First-principles data

intermetallic CrNi₅Rh₂ (Pbam) by r2SCAN -> mean atomic volume 12 Å³ per atom
intermetallic Zr₃Ru₂In (P4/mmm) by r2SCAN -> mean atomic volume 19 Å³ per atom
Ca2Ag (C2/m) by r2SCAN -> mean atomic volume 32 Å³ per atom
C₁₃H₁₁CoNO₆ (P1̄) by r2SCAN+rVV10 -> mean atomic volume 9 Å³ per atom